ZrHfAg2Sc2S8 in C2/m, No. 12 was studied in r2SCAN meta-GGA, where its hole mass (harmonic mean over directions) equals 0.407 m_e and its energy of mixing from ScAgZrS4 and ScAgHfS4 in the Imma structure equals 0.065 meV/atom.